Calculated properties

r2SCAN+rVV10 gives R-3c Al2O3(0001) on Cmm2 V2MoO8(010) a work of separation of 1.04 J/m², a shortest distance across of 1.82 Å and an interface dipole of -0.623 eV.

r2SCAN+rVV10 gives P63/mmc Ta2AlC(0001) on Fd-3m Ge(110), fit 2 a shortest distance across of 2.56 Å and an interface dipole of 0.741 eV.

DFT-r2SCAN predicts that HfTaNb2P3S [P3m1] (partner: Cu(111)) has a work of adhesion to Cu(111) by r2SCAN of 3.60 J/m² and a wetting ratio with Cu(111) by r2SCAN of 1.15.

r2SCAN+rVV10 gives a film of Fddd BaAu2P4 (001) on Pm-3m SrTiO3 (110) a shortest distance across of 1.60 Å.

DFT-r2SCAN predicts that tetragonal V2WCo [P4/mmm, no. 123] has a magnetic moment of 0.33 μB/atom.

r2SCAN+rVV10 gives a film of Fm-3m Ir (111) on P3_221 SiO2 (10-11), lattice match 3 a shortest distance across of 1.99 Å.

r2SCAN+rVV10 with HSE06 band edges predicts that C2/m Ga2O3(100) on Fd-3m ZnGa2O4(100) has a valence offset (film less substrate) of 2.01 eV and a conduction offset (film less substrate) of 1.76 eV.

DFT-r2SCAN predicts that PtSi on amorphous HfSiO4 (remark: a learned potential made the glass) has a work function of the parted electrode of 4.90 eV and a unrelaxed work of separation of 0.955 J/m².

r2SCAN+rVV10 with HSE06 band edges gives a film of Pnma SrHfO3 (010) on Pm-3m BaSnO3 (100) a valence offset (film less substrate) of 0.0612 eV and a conduction offset (film less substrate) of 3.22 eV.

r2SCAN+rVV10 with HSE06 band edges predicts that Fm-3m LiCl(100) on Pcca BiGaO3(100) has a valence offset (film less substrate) of -0.944 eV and a conduction offset (film less substrate) of 4.01 eV.

r2SCAN+rVV10 with HSE06 band edges predicts that a film of P4_2/mnm TiO2 (110) on I4_1/a SrAu2O4 (112) has a valence offset (film less substrate) of -1.27 eV and a conduction offset (film less substrate) of -1.02 eV.

r2SCAN+rVV10 gives a film of Fm-3m BaF2 (111) on R-3 BaSnF6 (11-20) a work of separation of 0.413 J/m², a shortest distance across of 2.47 Å and an interface dipole of -0.423 eV.